First-principles data

Crystal & Space group & Case & Functional & Remark & Isotropic hf interaction constant a of ⁶⁹Ga [MHz] & Dipolar hyperfine coupling T(⁶⁹Ga) (A∥ = A_iso + 2T) [MHz] \\
\hline
wurtzite GaN & P63mc & gallium vacancy complexed with a boron-on-gallium substitution (VGa–BGa), charge -2, spin 1/2, about C1 symmetry, nucleus: Ga with 4 N at 1.94 to 2.00 Å, 3.25 Å from the atom with the most spin & DD-PBE0 on HSE06 geometries & the isotropic part lacks core polarization & -8.27 & 0.62 \\